Crystal; Symmetry; System; Method; Remark; Result; experiment
Rb2HgF6; Fm-3m; -0.8% uniaxial strain along [001]; MS1; -; calculated band gap 0.0 eV; -
NaICl2; P6_3/mmc; -; DFT-PBEsol; -; harmonic average of the effective mass of holes over crystal directions 1.246 m₀; -
PdNiZr4P2; Pm; -; DFT-PBEsol; -; D(E) averaged from about 0.2 eV below to about 0.2 eV above E_F 0.725 states/eV per atom; -
TaAu3Se4; P-42m; -; DFT-r2SCAN; -; "density 9.128 g/cc; mean distance to the closest neighbouring atom 2.550 angstrom"; -
Ni5Pt4Fe2Mn2; Cm; -; r²SCAN+rVV10; -; "D(E) averaged from about 0.4 eV below to about 0.4 eV above E_F 0.580 states/eV per atom; spin polarization P close to the Fermi level -42.55 %; largest local spin magnetic moment μ_spin 3.814 Bohr magnetons"; -
Cd3BeTeS3; Amm2; cell parameters taken from BeHg3TeS3; BEEF-vdW; -; "strong optical absorption onset E_onset at 10 μm⁻¹ 2.584 eV; reflectance at 589 nm 23.58 %; optical constant n at 589 nm 2.861; k (589 nm) 0.262; optical constant n at 193 nm 1.897; k (193 nm) 1.791"; -
BaNiPdP4; I-4m2; -0.5% uniaxial strain along [100]; r²SCAN+rVV10; -; calculated band gap 0.0 eV; -
GaAl2Ru12; I4/m; -; DFT-r2SCAN; -; formation energy per atom -0.1 eV/atom; -
Fe3C; R-3c; moments aligned in the same direction; DFT-r2SCAN; -; magnetization M 1.7 Bohr magnetons per atom; Fe3C (cementite, Pnma): saturation moment per atom = 1.2 μB (291 K, average per Fe atom at 18 C)
AuLaO2; Pnnm; -; DD-RSH-CAM; -; calculated E_g (direct) 4.023 eV; -
In3ZnAu2; Pn-3m; -; DFT-HSE06; without LO-TO splitting; top zone-centre optical mode 165 cm-1; -
C9H11NO3; P1; -; rVV10; -; formation energy per atom -0.4 eV/atom; -
CuMgSTe; P4/mmm; -; DFT-PBEsol; -; "D(E) averaged from about 0.2 eV below to about 0.2 eV above E_F 0.429 states/eV per atom; average Fermi velocity 4.985 10⁵ m/s"; -
FePu2; P-62m; -; DFT-PBEsol; doubtful; "density 15.65 g/cc; mean distance to the closest neighbouring atom 2.762 angstrom; lattice constant a 7.350 angstrom; cell length c 3.700 angstrom"; -
La4PSe3; I4/mmm; under biaxial strain of +1.5% in the (001) plane; DFT-PBEsol; -; volume 28 Å³ per atom; -
MoW2SiC4; P3m1; P3m1 configuration, 10% heteroatomic pairs; optB88-vdW; doubtful: it includes the strain energy of another functional's geometry; configurational energy relative to the ordered P3m1 structure containing 20% unlike pairs -34.93 meV/atom; -
Mg2Ge5ZnO8; P4mm; at 0.5 GPa; r²SCAN+rVV10; -; "lattice constant a 3.727 angstrom; cell length c 15.45 angstrom; density 4.682 g/cc; mean distance to the closest neighbouring atom 2.021 angstrom; smallest first-neighbour distance of oxygen 1.899 angstrom; maximum distance from O to its first-shell neighbors 2.121 angstrom"; -
HgCdMg2Te4; I-4; -; DFT-HSE06; -; electron effective mass m* 0.14 m₀; -
TaIr3; I4/mmm; -; DFT-PBEsol; -; "D(E) averaged from about 0.2 eV below to about 0.2 eV above E_F 0.547 states/eV per atom; G_H 213.1 GPa; aggregate Young's modulus Y (VRH) 531.8 GPa; C11 555.9 GPa; C12 256.8 GPa; C13 240.8 GPa"; -
IrMn2; Fd-3m; -; DFT-r2SCAN; -; magnetization M 0.8 Bohr magnetons per atom; -
InFe2Nb2; P4/mbm; -; MACE-MPA-0 (machine-learned potential); -; volume 15 Å³ per atom; -
CuGeBi2; I-42d; -; DFT-PBEsol; -; formation energy per atom 0.3 eV/atom; -
TlNiAlF6; P312; +3.6% biaxial strain in the (0001) plane, other dimensions held; DFT-HSE06; -; "mean distance to the closest neighbouring atom 1.984 angstrom; smallest first-neighbour distance of fluorine 1.839 angstrom; maximum distance from F to its first-shell neighbors 2.063 angstrom"; -
Hg3Be2S4Se; Imm2; -; DFT-r2SCAN; -; volume 21 Å³ per atom; -